Simulation summary

Within DFT-HSE06, Cd2GeS4 (I-4) (on the lattice of Cd2GeSe4) is found to have an average distance from each atom to its closest neighbor of 2.355 angstrom and a mean distance between the sulfur site and the 3 closest atoms of 2.493 angstrom.